BaHgSe2 in Pca21, (010) surface by r²SCAN → E$_{surf}$ 0.3 J m-2